{"formula": "KTh₂(PO₄)₃", "sg": "C2/c", "xc": "r2SCAN meta-GGA", "remark": "has imaginary modes; without LO-TO splitting", "top zone-centre optical mode [cm-1]": 1144}
{"formula": "Bi2MgPtO6", "sg": "P21/c", "case": "electrons", "xc": "HSE06 + spin-orbit coupling", "absolute Seebeck coefficient S(T = 900 K) at doping level N = 1e+18 cm⁻³ [μV K⁻¹]": -702, "absolute Seebeck coefficient S(T = 900 K) at doping level N = 1e+19 cm⁻³ [μV K⁻¹]": -504, "absolute Seebeck coefficient S(T = 900 K) at doping level N = 1e+20 cm⁻³ [μV K⁻¹]": -309, "absolute Seebeck coefficient S(T = 900 K) at doping level N = 1e+21 cm⁻³ [μV K⁻¹]": -132}
{"formula": "SrSe₃", "sg": "P-42₁m", "xc": "r2SCAN+rVV10 and r2SCAN", "piezoelectric stress coefficient e_33 maximized over crystal orientation [C/m²]": 0.25, "maximum d_33 over all directions [pC/N]": 4.6, "largest shear piezoelectric strain coefficient [pC/N]": 9.6, "hydrostatic d coefficient magnitude [pC/N]": 0.0, "largest longitudinal piezoelectric voltage constant [mV m/N]": 31.6, "highest thickness coupling coefficient k_t² [%]": 0.5}
{"formula": "chromatite (CaCrO₄)", "case": "absolute temperature 300 K", "xc": "r2SCAN meta-GGA", "cubic-to-harmonic force ratio in percent at classical thermal displacements": 14, "four-phonon share of heat-carrying phonon scattering in per cent": 18, "100 × κ_C/(κ_P + κ_C)": 7}